Calculated properties

## N on O's site in amorphous InGaZnO4 of low density (4.75 g/cm³)
DD-PBE0 results
remark: a learned potential made the glass; not checked against measurements, and a related check on crystals missed
std. dev. of the charge-state transition level ε(+1/-1) over sites: 0.20 eV
intersite standard deviation of the height of the (+1/-1) level above the top of the valence band: 0.27 eV

## oxygen vacancy in amorphous In–Ga–Zn–O (In:Ga:Zn = 5:1:6)
DFT-r2SCAN results
remark: a learned potential made the glass; not checked against measurements; the RPA puts such levels lower in energy; leaves out sites that trap nothing; some of its traps are shallow in r2SCAN, and may ionise in a larger cell
std. dev. of the charge-state transition level ε(+2/0) over sites: 0.32 eV
spread (1σ) of the +2/0 defect transition level over sites, once any downhill hop has occurred in each charge state: 0.31 eV
standard deviation across sites of the ε(+2/0) level, with the +2 and 0 states at the same site: 0.28 eV

## N_O defect in a-In-Ga-O (In/Ga = 1/2)
DD-PBE0 results
remark: a learned potential made the glass; not checked against measurements, and a related check on crystals missed
std. dev. of the charge-state transition level ε(+1/-1) over sites: 0.21 eV
intersite standard deviation of the height of the (+1/-1) level above the top of the valence band: 0.23 eV